DFT results

We ran r²SCAN on Au10Cu2Sr [Fmmm, No. 69] and found that its electrons per atom (filled shells, Cu 3d) is 9.8, its band centre from the Fermi level (filled shells, Cu 3d) is -2.54 eV, its electrons per atom (filled shells, Au 5d) is 9.8 and its band centre from the Fermi level (filled shells, Au 5d) is -4.32 eV. When Ge2NiY6 [P-62m, No. 189] is calculated with r²SCAN, the magnetisation is 0.15 T and the spin polarisation at Fermi level is 84 %. We ran r²SCAN on Co2Sc4Sn5 [P2/m, No. 10] and found that its mean Bader charge (Sc) is 1.45 e, its mean Bader charge (Co) is -1.25 e and its mean Bader charge (Sn) is -0.66 e. When Sc6RuSb2 [P-62m] is calculated with r²SCAN, the plasma frequency is 1.71 eV, the rms Fermi velocity is 1.77 ×10⁵ m/s, the resistivity times mean free path is 33.7 ×10⁻¹⁶ Ω m², the lowest plasma frequency is 1.60 eV, the highest plasma frequency is 1.90 eV and the resistivity times mean free path along best axis is 26.6 ×10⁻¹⁶ Ω m². We ran r²SCAN on AlAu4Sn [C2/m, No. 12] and found that its electrons per atom (filled shells, Sn 5p) is 2.7 and its band centre from the Fermi level (filled shells, Sn 5p) is -4.20 eV. We ran r²SCAN+rVV10 on Bi2Ge3Te6 [R-3m] and found that its electrons per atom (filled shells, Bi 6s) is 2.0, its band centre from the valence band top (filled shells, Bi 6s) is -11.04 eV, its electrons per atom (filled shells, Bi 6p) is 2.6, its electrons per atom (filled shells, Ge 4s) is 1.9, its band centre from the valence band top (filled shells, Ge 4s) is -7.30 eV and its electrons per atom (filled shells, Ge 4p) is 2.1. When ScMg2Zr2 [I4/mmm] is calculated with r²SCAN, the colour CIELAB (L*) is 81, the colour CIELAB (a*) is 1, the colour CIELAB (b*) is 2 and the colour CIELAB (C*) is 2. When CeRb2Se4Sn [P2/m, No. 10] is calculated with r²SCAN+rVV10, the electron mass (along b) is 5.7 m_e. We ran r²SCAN+rVV10 on BaSc2Se4 [Pnma, No. 62] and found that its nearest neighbours (Sc–Se) is 2.66 Å and its nearest neighbours (Ba–Se) is 3.24 Å. When CaCr2La2O12Ti2 [C2, No. 5] is calculated with r²SCAN+U, the mean electron effective mass is 0.87 m_e. When Rb2Co2RhS4 [Fmmm] is calculated with r²SCAN, the magnetisation is 0.17 T. We ran r²SCAN on Li2Cr2O7·2H2O [C2/c] and found that its bulk over shear modulus is 1.98, its longitudinal sound speed is 4.61 km/s, its transverse sound speed is 2.53 km/s, its mean sound speed is 2.82 km/s, its Debye temperature is 382 K and its minimum lattice thermal conductivity is 1.1 W/(m K). When Li3Pa3Se8U [R-3m, No. 166] is calculated with r²SCAN, the states at Fermi level with spin-orbit coupling is 0.46 per eV per atom. We ran r²SCAN on Sr2Ga2Sn3 [C2/m] and found that its nearest neighbours (Ga–Ga) is 2.60 Å, its nearest neighbours (Ga–Sn) is 2.78 Å and its nearest neighbours (Sr–Ga) is 3.35 Å. When LaHTe [P-6m2] is calculated with r²SCAN + spin-orbit coupling, the r2SCAN gap with the coupling is 2.01 eV. When O10SrV4 [Cm, No. 8] is calculated with r²SCAN+U, the electron density of states mass is 2.1 m_e, the effective density of conduction states at 300 K is 7.4e+19 per cm³, the distance to the next conduction band of its spin is 0.36 eV, the distance to the conduction bottom of the other spin is 0.36 eV, the hole mass is 6.1 m_e and the hole density of states mass is 7.2 m_e.